{"formula": "delta-titanium dihydride", "sg": "Fm-3m", "case": "(111) facet, 10.2-Å-thick slab", "xc": "r²SCAN", "surface energy γ [J/m^2]": 1.35}
{"formula": "Y2InCu3O6", "sg": "C2/m", "xc": "SevenNet-0+D3(BJ) (machine-learned potential)", "bulk modulus [GPa]": 118}